Simulation summary

At the DFT-LDA level, ZnCdTi2C2Se2 in Pmm2 (2 + 2 superlattice) shows a volume of 17.7 Å³ per atom.